| Formula | Space group | Case | Theory | Remark | Result |
|---|---|---|---|---|---|
| Ti3Se | Cmcm, no. 63 | S at an interstitial site | r2SCAN | - | binding energy of a single interstitial S atom 1.95 eV; volume change on inserting one S atom 15.6 Å^3; difference in total cell magnetic moment (with minus without one interstitial S atom) 0.00 Bohr magnetons |
| Sc3GeN2 | P63/mmc | interstitial S | r2SCAN | - | binding energy of a single interstitial S atom -0.30 eV; volume change on inserting one S atom 12.4 Å^3; difference in total cell magnetic moment (with minus without one interstitial S atom) 0.00 Bohr magnetons |
| Sc2CuGa8 | P4/mmm, no. 123 | S at an interstitial site | r2SCAN | with one Ga atom pushed out of its site, sensitive to the k-mesh, with the framework broken | binding energy of a single interstitial S atom -0.58 eV |
| Mo3Zn2N | P4132 | interstitial S | r2SCAN | with one N atom pushed out of its site, with the framework broken | binding energy of a single interstitial S atom -2.74 eV |
| ScNi3As2 | C2/m, no. 12 | S at an interstitial site | r2SCAN | - | binding energy of a single interstitial S atom -0.68 eV; volume change on inserting one S atom 19.2 Å^3; difference in total cell magnetic moment (with minus without one interstitial S atom) 0.00 Bohr magnetons |
| Y4C7 | P2_1/c, no. 14 | S at an interstitial site | r2SCAN | - | binding energy of a single interstitial S atom -0.60 eV; volume change on inserting one S atom 23.5 Å^3; difference in total cell magnetic moment (with minus without one interstitial S atom) 0.00 Bohr magnetons |
| Nb4N5 | I4/m | interstitial S | r2SCAN | - | binding energy of a single interstitial S atom -3.99 eV; volume change on inserting one S atom 9.7 Å^3; difference in total cell magnetic moment (with minus without one interstitial S atom) 0.00 Bohr magnetons |
| SrGa4O7 | C2/c | interstitial S | r2SCAN | - | binding energy of a single interstitial S atom -2.04 eV; volume change on inserting one S atom 7.0 Å^3; difference in total cell magnetic moment (with minus without one interstitial S atom) 0.00 Bohr magnetons |
| Ta6Al7 | R-3m, no. 166 | S at an interstitial site | r2SCAN | - | binding energy of a single interstitial S atom -1.66 eV; volume change on inserting one S atom 20.8 Å^3; difference in total cell magnetic moment (with minus without one interstitial S atom) 0.00 Bohr magnetons |
| Ta2Al4C5 | R-3m, no. 166 | S at an interstitial site | r2SCAN | - | binding energy of a single interstitial S atom -4.69 eV; volume change on inserting one S atom 19.4 Å^3; difference in total cell magnetic moment (with minus without one interstitial S atom) 0.00 Bohr magnetons |
| Zr6O2N | Pnnm, no. 58 | S at an interstitial site | r2SCAN | with one O atom pushed out of its site, with the framework broken | binding energy of a single interstitial S atom 1.90 eV |
| Mg3Si2 | P4/mbm, no. 127 | S at an interstitial site | r2SCAN | sensitive to the k-mesh | binding energy of a single interstitial S atom 1.15 eV |